{"formula": "conversion of surface-bound cyclo[C(CC)CCC(CH2)CHCH] to cyclo[C(CC)CCC(CH)CHCH] by O adatoms, with OH* as co-product, on Ru(10-15)", "xc": "harmonic transition-state theory on rev-vdW-DF2", "remark": "this method missed its lab check on barriers", "lg(kf/s⁻¹) at 200 °C, site-normalised, unit coverages": -7.2, "lg(kf/s⁻¹) at 300 °C, site-normalised, unit coverages": -3.6, "lg(kf/s⁻¹) at 400 °C, site-normalised, unit coverages": -1.1, "common logarithm of the rate constant of the back reaction in s⁻¹ per site, at 300 °C and unit coverages": 1.5}
{"formula": "reaction cyclo[CH2CH2CH2CHCH]* → cyclo[CH2CH2CHCHCH]* + H* on Mo/Si-terminated tetragonal MoSi2(110)", "xc": "harmonic transition-state theory on r2SCAN+rVV10//rev-vdW-DF2", "remark": "the same calculation in rev-vdW-DF2 missed its lab check on barriers", "log10 of the forward rate coefficient in s⁻¹ at 200 °C": 7.1, "log10 of the forward rate coefficient in s⁻¹ at 300 °C": 8.1, "log10 of the forward rate coefficient in s⁻¹ at 400 °C": 8.8, "common logarithm of the rate constant of the back reaction in s⁻¹ per site, at 300 °C and unit coverages": 8.6, "common logarithm of the reaction probability per molecule striking the surface from the gas at 300 °C": 0.0}